First-principles data

## hydroxylated m-HfO2(-111) with terminal and bridging OH coverages of 2.3 and 2.3 nm⁻², F atom (bonded to B) of intact adsorbed BF3, adsorbed at an areal density of 0.76/nm²
r2SCAN+rVV10 results
F–B bond length: 1.34 Å
height h above the top non-H atom of the adsorbate-free slab: 1.3 Å

## α-quartz SiO2(0001) with a geminal silanol density of 9.7 nm⁻², F atom (bonded to B; one of 3 alike) of intact adsorbed BF3, adsorbed at an areal density of 0.70/nm²
r2SCAN+rVV10 results
F–B bond length: 1.37 Å
height h above the top non-H atom of the adsorbate-free slab: 1.4 Å